Computed values

LaNi2GeSb(201) slab (space group No. 129), no spin | r2SCAN | surface energy: 1.2 J/m²
MgIrO4 (space group No. 65) | r2SCAN | bulk modulus: 165 GPa